We ran HSE on interstitial H in the near-interface region of the HfO₂/GaN(0001) system (1.1 Å into the amorphous HfO2 from interface 1, the Ga face, (0001), of GaN against HfO2, bonded to 1 O at charge +1, bonded to 1 Ga + 1 Hf at charge -1) (remark: one site in one model) and found that its net spin polarization N↑ − N↓ in charge state +1 is 0.00 Bohr magnetons, its minimum bond length at the H atom (H–O bond), charge state +1 is 0.999 angstrom and its IAO-based partial atomic charge on H at total charge +1 is 0.38 e.
We ran ωB97M-V//ωB97X-D3(BJ) on the gas-phase dissociation Ni(OH)(iPr-amd) → Ni(OH) + iPr-amd (iPr-amd: N,N'-diisopropylacetamidinato) (remark: not checked against measurements) and found that its 0 K bond dissociation energy is 3.73 eV.
When polar orthorhombic (Pca21) HfO2 with Se on 3.12% of the anion sites (stress-free, Hf32O62Se2 cell, single domain, axis 1 the long one and 3 along the polarization as counted from fluorite) is calculated with GGA-PBEsol (remark: not checked against measurements), the C11 is 369 GPa, the C22 is 345 GPa, the C33 is 344 GPa, the C23 is 126 GPa, the C13 is 114 GPa and the C12 is 166 GPa.
When Si on Zn's site next to Sn on Zn's site in wurtzite ZnO [P63mc] (charge +2, Cs symmetry, local vibrational mode: the 3rd highest of 6) is calculated with r²SCAN (remark: its lab check passed, but had no case like this), the harm. freq. is 816 cm⁻¹ and the wavenumber ν̃ in the harmonic approximation (Si-30 replacing Si-28 on the defect's Si site) is 805 cm⁻¹.
When Sn-substituted InSb (F-43m, 1.56% Sn occupancy on the In site, 2.3×10²⁰ cm⁻³) (periodic doping, neutral charge state, lattice vectors held at pristine r2SCAN+rVV10 values, SOC off) is calculated with TASK on r2SCAN geometries (remark: not checked against measurements), the calculated band gap Eg of the undoped host is 0.403 eV.
We ran RPBE on r2SCAN+rVV10 geometries on ferroelectric orthorhombic (Pca2_1) HfO₂(111) sandwiched between short-circuited Cr(111) electrodes (6 cation layers thick, bcc Cr strained to match the film, single domain with abrupt interfaces, polarization relative to cubic fluorite) (remark: the same calculation in r2SCAN+rVV10 missed its lab check; the electrode is strained by up to 5.6%; sensitive to spin; includes any change in the interface's bonding) and found that its change in electron Schottky barrier height on polarization reversal (P away from minus toward the electrode) is -0.43 eV.
When an O vacancy holding one H in amorphous In-Ga-Mg oxide (In:Ga:Mg = 1:1:1) (mean over sites) is calculated with HSE (remark: a learned potential made the glass; not checked against measurements), the energy of reaction per H for incorporation of H from H₂ gas into the vacancy, q = 0 before and +1 after filling, EF at CBM (negative = exothermic) is 0.18 eV and the energy of reaction per H for incorporation of H from H₂ gas into the vacancy, q = +2 before and +1 after filling, EF at CBM (negative = exothermic) is -0.96 eV.
When an added F atom (bonded to 1 Si at 1.58 Å; 3.9 Å into the amorphous Si4O5N2 from the interface) at an O vacancy with added F (charge 0; spin moment 1 μB; 2.1 Å into the amorphous Si4O5N2 from the interface) in a stack of (001)Si/Si₄O₅N₂ structure is calculated with HSE06 ΔSCF (remark: atoms' shifts narrowly missed their lab check; one small model of the interface; the mean of any spin-split line), the F 1s peak position in binding energy (zero at the Si VBM, one-point experimental calibration) is 685.93 eV.
We ran r2SCAN+rVV10 on a single Au adatom on clean MgO(100) (remark: this method missed its lab check on barriers) and found that its hopping barrier along the easiest diffusion direction is 0.378 eV.
We ran LC-ωPBE-D3(BJ)/SMD//B3LYP-D4 on the breaking of the Si-N bond of Si(SiH₃)₃-NHSiH₃ by OH⁻ in water (silicon-rich nitride cluster model) (1 M etchant, 3 more waters treated explicitly, associative channel) (remark: this method missed its lab check) and found that its ΔGRC relative to isolated reactants (T = 25 °C) is 31.4 kJ mol⁻¹, its ΔG_TS1 relative to the sum of the isolated reactants (Si–O bond making, T = 25 °C) is 47.5 kJ mol⁻¹, its Gibbs free energy of the intermediate (adduct) relative to the separated reactants at 25 °C is 31.5 kJ mol⁻¹, its ΔG(TS2, Si–N cleavage + H transfer) vs. separated reactants at 25 °C is 65.3 kJ mol⁻¹ and its product-complex free energy at 25 °C, referenced to the free reactants is -16.8 kJ mol⁻¹.
We ran LAK on r2SCAN geometries on 3C-SiC (space group F-43m) doped with 1.5×10²¹ cm⁻³ O occupying 3.12% of the Si sites (periodically arranged neutral dopants, cell fixed to the undoped r2SCAN one, site point group mm2, spin-orbit interaction omitted) (remark: not checked against measurements) and found that its calculated mean energy of the minority-spin in-gap impurity band above the valence band maximum is 2.02 eV, its calculated lower edge of the minority-spin impurity band in the gap relative to the VBM is 1.76 eV, its calculated height of the minority-spin in-gap dopant band top above the VB edge is 2.12 eV, its occupation of the minority-spin impurity band in the band gap is 0.0 %, its projection of the spin-down (minority) in-gap impurity band onto the O atom is 9 % and its degree of localisation of the minority-spin in-gap impurity band on the atoms neighbouring O is 45 %.
We ran GGA-PBEsol on diffusion of tungsten along the Σ3 (112)[11̄0] symmetrical tilt grain boundary in face-centered cubic rhodium (remark: the same calculation in r2SCAN missed its lab check) and found that its segregation energy referenced to the solute's lowest-energy site in bulk Rh (negative values favor segregation) is -0.07 eV.